Computed values

According to r²SCAN+rVV10, Sr3Pt2Sb2I (R-3m) has a calculated energy gap of 0.00 eV.